First-principles data

| Crystal | Symmetry | Case | Method | Remark | Total magnetic moment per atom [μ_B/atom] | observed |
|---|---|---|---|---|---|---|
| Fe2Co3 | I4/mmm | (001) face, 14.2 Å film | PW91 | - | 2.1 | - |
| CdMnSe2 | R3m | - | PW91 | - | 1.2 | - |
| HfVS4 | C2/m | free-standing 2D crystal, 2 layers | PBE | - | 0.2 | - |
| MnFeNi2 | Pmmm | (110) face, 4.0 Å film | PBEsol | not the ground state | 1.9 | - |
| CrBr3 | R-3 | sheet, 2 layers | LDA | - | 0.8 | - |
| L10 FeNi | - | - | revPBE | - | 1.7 | Fe0.5Ni0.5 (alloy, Fm-3m): saturation moment per atom 1.56 μB (single crystal, 300 K, disordered, volume magnetization) |
| FeSn2 | I4/mcm | (101) surface, 10.2 Å film | PBEsol | not the ground state | 0.6 | - |
| cubic K2ReCl6 | - | - | RPBE | not the ground state | 0.3 | - |
| MnFePtNi9 | Amm2 | - | LDA | - | 0.9 | - |
| Fe2B | I4/mcm | (101) surface, 4.8 Å film | LDA | - | 1.4 | - |
| CoFe | P-6m2 | (11-20) face, 6.2 Å film | PBE | - | 2.2 | - |
| Ba2Ca2TiRuO8 | Amm2 | - | PBEsol | - | 0.1 | - |
| FeCo5 | Cm | - | r2SCAN | - | 1.9 | - |
| PaSb2 | - | (100)-oriented film, about 9 Å thick, with Pb for the outermost Sb | r2SCAN | doubtful | 0.4 | - |
| BiAsFeAlO6 | R3 | - | LDA+U | - | 0.5 | - |
| FeBiSbTe4 | R3m | - | rev-vdW-DF2 | - | 0.5 | - |
| AlRhCo2 | Pmmm | (110) face, 8.4 Å film | LDA | - | 0.8 | - |
| EuTe | Fm-3m | (001) face, 9.6 Å film | revPBE | - | 3.5 | - |
| ZnO | - | (10-10) film, about 11 Å thick, with Mn for the outermost Zn | PBE | - | 0.6 | - |
| Ce2IrFeSi2 | P-4m2 | - | PBEsol | - | 0.2 | - |
| fct CoPt | - | (110) face, 3.8 Å film | PBE | - | 1.3 | - |
| orthorhombic MnP | - | (100) face, 5.2 Å film | PBE | - | 1.2 | - |
| CdNiCl4 | C2/m | - | LDA | - | 0.3 | - |
| L10 FePt | P4/mmm | (110) surface, 5.7 Å film | LDA (VWN) | - | 1.7 | - |
| hexagonal BaVS3 | P63/mmc | - | PBE | - | 0.2 | - |
| MnGaSn | P4/nmm | - | LDA | - | 0.5 | - |
| Hf2ZrMoSe4Te4 | - | free-standing 2D crystal | HSE06 | doubtful | 0.0 | - |
| NiGaS2BrCl | - | free-standing 2D crystal | HSE06 | doubtful: a missing or small moment may come from starting with too little spin, or none | 0.0 | - |
| CuCrSe2 | R3m | (11-20) face, 7.3 Å film | PBE | - | 0.8 | - |
| PrYH6 | P4/mmm | - | r2SCAN | - | 0.3 | - |
| Fe5Co2MnPtNi | Pm | - | PBE | - | 1.9 | - |
| FeSe | P63mc | (10-10) surface, 10.1 Å film | PBE | not the ground state | 1.2 | - |